When Sr3Cd3Si4O14 (Cm) is calculated with r2SCAN, the density is 4.44 g/cm³, the energy above competing phases is 32 meV/atom and the cohesive energy is 5.51 eV/atom.

When Ta2ReP (I-42m, no. 121) is calculated with r2SCAN+rVV10, the density is 15.87 g/cm³, the energy above competing phases is 266 meV/atom, the cohesive energy is 7.57 eV/atom and the states at Fermi level is 0.48 per eV per atom.

We ran r2SCAN on LaInTiO5 (Pnma, no. 62) and found that its density is 5.72 g/cm³, its energy above competing phases is 104 meV/atom and its cohesive energy is 6.13 eV/atom.

When TlAl2S3 (P-3m1) is calculated with r2SCAN, the density is 4.22 g/cm³, the energy above competing phases is 97 meV/atom, the cohesive energy is 3.99 eV/atom and the states at Fermi level is 0.16 per eV per atom.

When Cu4V6WTcO24 (P21/c, no. 14) is calculated with r2SCAN+U+rVV10, the density is 5.43 g/cm³ and the energy above competing phases is 56 meV/atom.

We ran r2SCAN on CaGe4O9 (C2, no. 5) and found that its density is 4.63 g/cm³, its energy above competing phases is 35 meV/atom and its cohesive energy is 5.10 eV/atom. In experiments on CaGe4O9 (hexagonal), the density is 4.61 g/cm³.

When B6AsP5 (C2, no. 5) is calculated with r2SCAN, the density is 3.40 g/cm³, the energy above competing phases is 10 meV/atom and the cohesive energy is 5.16 eV/atom.

When MgAlSbSe (R3m, no. 160) is calculated with r2SCAN+rVV10, the density is 3.75 g/cm³, the energy above competing phases is 61 meV/atom and the cohesive energy is 3.56 eV/atom.